Calculated properties

Calculations on Nb2TaMoSe8 [Pmm2] with SCAN yield a density of states within about 0.4 eV of the Fermi level of 0.581 states/eV per atom.